Calculated properties

Q: What does RPBE on r2SCAN+rVV10 geometries give for single Rh atom on freestanding 1T-SnS₂ monolayer with two S vacancies at nearest sites on opposite faces (remark: the same calculation in r2SCAN+rVV10 missed its lab check)?
A: The binding energy at the global-minimum site with respect to the free atom, positive if bound is 5.04 eV, the saddle-point energy for permeation relative to the free atom is -3.11 eV, the most favourable site energy, adatom on the perfect sheet taken as zero is -0.98 eV and the energy relative to an adatom on the pristine sheet at the transition state for passing through is 0.95 eV.

Task: estimate the rev-vdW-DF2 on r2SCAN+rVV10 geometries result for a single Ir adatom on free-standing monolayer h-BN with one B monovacancy under 2% biaxial tensile strain (remark: the same calculation in r2SCAN+rVV10 missed its lab check).
Answer: binding energy at the global-minimum site with respect to the free atom, positive if bound 9.68 eV, saddle-point energy for permeation relative to the free atom -8.00 eV, most favourable site energy, adatom on the perfect sheet taken as zero -8.56 eV and energy relative to an adatom on the pristine sheet at the transition state for passing through -6.88 eV